First-principles data

Zn4SeTe3 (R3m, rhombohedral)
functional: PET-OMAD-S (machine-learned potential)
volume: 26.6 Å³/atom